- La2SrSe4 (Fd-3m, No. 227): r2SCAN+rVV10 calculated smallest direct band-gap energy Eg,dir 2.73 eV